DFT results

Q: What does ωB97X-D3(BJ) give for the gas-phase silylation Hf(N(CH3)2)3Cp + SiH4 → Hf(N(CH3)2)2(SiH3)Cp + HN(CH3)2?
A: The first reactant's reacting Hf–N bond length is 2.05 Å, the Mayer bond order of the reacting Hf-N bond in the first reactant is 1.04, the Hirshfeld atomic charge on hafnium in reactant 1 is 0.63 e, the separation between the H and Si atoms of the second reactant's reacting bond is 1.48 Å and the H-Si Mayer BO (reacting bond, reactant 2) is 0.96.

Q: What does B3LYP-D4/C-PCM give for the second transition state in the aqueous cleavage of the Hf-N bond of Hf(OH)3-NHHf(OH)3 (a cluster model of the oxidised surface of a nitride of Hf) by H2O2 (keeping its O-O bond) (3 further explicit waters, etchant at 1 mol/L, a path on which the metal first binds the new group; at this point: H transfer)?
A: The Hf–N distance to the leaving group is 2.299 Å and the imaginary frequency (absolute value) is 370 1/cm.